First-principles data

- Cu₂SrBaP₂ (P3̄m1): DFT (r2SCAN) DOS(E_F) 0.12 per eV per atom
- NiFeZrSi₂ (I4̄m2): DFT (r2SCAN) DOS(E_F) 0.45 per eV per atom